First-principles data

Compound  Space group  Method  Result
Sc₂V₃F₁₅  Pmm2  r2SCAN+U  maximum on-site magnetic moment 1.54 μB; volume magnetization μ0M 0.00 T; FM stabilisation energy against the most favourable competing order -9 meV per magnetic atom
Ni3Fe2Te2O12  R3  DFT-r2SCAN  average volume per atom 10.5 Å^3/atom